H2O* dissociation to OH* + H* on Br/Mo(321) with 7.2 Br atoms/nm² (slab cell with a surface area of 1.11 nm²) was studied in harmonic transition-state theory on optB88-vdW//rev-vdW-DF2 (remark: the same calculation in rev-vdW-DF2 missed its lab check on clean surfaces' barriers; any barrier to entering the layer is left out), where its log10 of the reaction probability per collision from the gas (300 °C, if the layer doesn't block it) equals -0.9.
Within transition-state theory on PBEsol, a single Sb adatom on Ru(10-10) (remark: the same calculation in r2SCAN+rVV10 missed its lab check on barriers; the prefactor is assumed, and may be tenfold off) is found to have a rate per path of hopping in the easiest direction (25 °C) of 760000 s⁻¹, a rate per path of hopping in the easiest direction (100 °C) of 1.5e+07 s⁻¹, a rate per path of hopping in the easiest direction (250 °C) of 4.4e+08 s⁻¹ and a rate per path of hopping in the easiest direction (400 °C) of 2.9e+09 s⁻¹.
Within PBEsol on HSE06 geometries, the zirconium–carbon complex (ZrSi–CO) in alpha-quartz SiO2 in P3221 (charge +1, spin 1/2, about C1 symmetry, nucleus: Zr with 5 O at 1.89 to 2.58 Å and 1 C at 2.13 Å, part of the defect, 2.13 Å from the atom with the most spin) (remark: a lower, rearranged state exists; the isotropic part lacks core polarization) is found to have an axial ⁹¹Zr hyperfine coupling b (A∥ = a + 2b) of -5.55 MHz.
Sn on Ga's site next to a vacancy of As in zinc-blende GaAs in F-43m (net spin 1 μB at charge +1 and 0 μB at charge 0, in a metastable form at charge +1) was studied in HSE06 (remark: one charge is never the lowest (negative U); such barriers missed their lab check, and real ones can be far lower), where its Marcus capture barrier (electron capture at charge +1) equals 0.13 eV and its Marcus capture barrier (hole capture at charge 0) equals 0.00 eV.
amorphous gallium zinc oxide (Ga:Zn = 1:2 in atomic ratio) with interstitial oxygen (at a site where it rests at charge 0 as a peroxide ion, with O bonded to Ga at 1.97 Å, Zn at 2.29 Å, and O bonded to Zn at 2.05 Å, Ga at 2.11 Å, Zn at 2.21 Å) was studied in HSE06 (relaxed in HSE06) (remark: a learned potential made the glass; not checked against measurements, and a related check on crystals missed; one site in one model), where its transition level below conduction band (0/-1) equals 0.78 eV, its transition level below conduction band (-1/-2) equals 1.46 eV, its transition level above valence band (0/-2) equals 1.70 eV, its transition level above valence band (0/-1) equals 2.03 eV and its transition level above valence band (-1/-2) equals 1.36 eV.
Within r2SCAN+rVV10, the reaction Si-H + CH3OH → Si-OCH3 + H2 of one molecule with one Si-H bond in hydrogenated amorphous silicon carbide (a-SiC:H, 42 at.% H, Si40C44H60 cell) (at one Si–H bond of length 1.49 Å chosen for a low saddle-point energy, with nearest neighbours 1 H and 3 C for the attacked atom and 1 Si for the leaving atom) (remark: the glass is a bond-switching model) is found to have a zero-point correction to the energy of the molecule beside the bond before it reacts (relative to the free gas and the empty glass) of 0.04 eV, a zero-point correction to the transition-state energy (relative to the free gas and the empty glass) of -0.07 eV and a zero-point correction to the reaction energy (from the free gas and the empty glass, with the by-product removed to the gas) of -0.18 eV.
Within HSE06-D3(BJ)//r2SCAN+rVV10, the reaction AsH2* + H* → AsH* + H2(g) (elimination from an adsorbed fragment; the group's H leaves with the other site's H, and its As atom bonds to that site) at two bonded surface atoms (Al-AsH2 and As-H) on otherwise clean (110)-oriented AlAs surface (in-plane supercell area 1.36 nm²) (remark: not checked against measurements) is found to have a reaction energy (to the separated products) of 0.56 eV.
An O atom (bonded to 2 Si at 1.61 Å with an angle of 148°; 3.3 Å from the defect's centre; 0.8 Å into the amorphous SiO2 from the interface) at a Si dangling bond (backed by two Si and one Ge, a model of the Pb1 centre) (charge 0; spin moment 1 μB; 1.0 Å into the Si0.5Ge0.5 from the interface) in a stack of SiO2 on Si0.5Ge0.5(001) pseudomorphic to Si was studied in HSE06 (remark: one small model of the interface; the alloy is an ordered stand-in), where its intrinsic-atomic-orbital (IAO) charge of O (ground state) equals -0.91 e.
Within HSE06 on r2SCAN+rVV10 geometries, HfO2:Gd,F (antipolar Pbca, Gd = 12.5% of cations, F = 6.25% of anions) (fully relaxed, single Hf28Gd4O60F4 SQS) (remark: not checked against measurements; 4f levels left out) is found to have a highest filled level relative to the polar Pca21 phase's (aligned at the anions) of -0.06 eV and a lowest empty level relative to the polar Pca21 phase's (aligned at the anions) of -0.10 eV.
a parallel bilayer of CdCl2 on HfSe2 in AbC AbC stacking (sites lettered from the bottom, anions in capitals, strained to a common lattice) was studied in LDA (remark: not checked against measurements), where its interlayer spacing between the facing atomic planes equals 2.906 Å, its electrostatic potential step (vacuum above minus below) equals 87.2 mV, its interlayer shear mode of rigid layers equals 16.1 cm-1 and its interlayer breathing mode of rigid layers equals 30.7 cm-1.
An O atom (bonded to 2 In and 1 Zn; to 2 In and 2 Zn without the defect; 2.67 Å from the defect) at an O vacancy holding two H (charge +2; as one H on metal and a hydroxyl; the missing O was bonded to 1 In, 1 Ga and 2 Zn; nearest metals Ga at 1.9 Å, Zn at 2.0 Å, In at 2.6 Å, Ga at 3.3 Å and Zn at 3.5 Å) in non-crystalline In–Ga–Zn oxide with [In]:[Ga]:[Zn] = 1:1:4 was studied in r2SCAN (remark: not checked against measurements; a learned potential made the glass; the structure isn't a minimum in HSE06; without the cell's charged background, about 0.2 eV higher per unit of positive charge; with the core hole its sign may differ), where its initial-state O 1s binding-energy shift (relative to its element's mean in the defect-free film) equals 0.71 eV and its initial-state O 1s binding-energy shift (relative to the same atom without the defect) equals -0.09 eV.
Within HSE06 on r2SCAN geometries, zinc-blende SiC (3C, F-43m) with 3.12% Se substitution on the C sublattice (1.5×10²¹ dopants/cm³) (periodic dopants in the neutral charge state, lattice vectors of the r2SCAN-relaxed undoped host, spin-orbit effects omitted) (remark: this method missed its lab check) is found to have a calculated change in the band gap (undoped host with as many electrons in jellium) of -0.103 eV, an optical effective mass (undoped host with as many electrons in jellium) of 0.393 m_e and a unscreened plasma energy (undoped host with as many electrons in jellium) of 3.25 eV.